DFT results

Formula & Theory & Remark & Bond dissociation energy at 0 K [eV] \\
\hline
gas-phase dissociation Cu(NHMe) → Cu + NHMe & r2SCAN-D4//ωB97X-D3(BJ) & not checked against measurements & 2.17 \\
gas-phase dissociation ZnEtPh → ZnEt + Ph & PBE0-D3(BJ)//ωB97X-D3(BJ) & not checked against measurements & 3.33 \\
the gas-phase dissociation ZnCl2(PMe3) → ZnCl(PMe3) + Cl & ωB97M-V//ωB97X-D3(BJ) & not checked against measurements & 4.69 \\
Cl atom loss from gaseous IrO$_{2}$Cl to form IrO$_{2}$ & ωB97M-V//ωB97X-D3(BJ) & not checked against measurements & 3.33 \\